## CuAl4 [R-3m]
PET-OMAD-S (machine-learned potential) results
C44: 26.78 GPa
Poisson's ratio from the Hill-averaged bulk and shear moduli: 0.336
polycrystalline longitudinal sound velocity: 5.616 km/s
transverse elastic wave velocity in the polycrystal: 2.794 km/s
Debye temperature (elastic): 378.4 K

## vanadium(IV) selenide, nanosheet
WC results
max. atomic spin moment m$_s$: 0.924 μB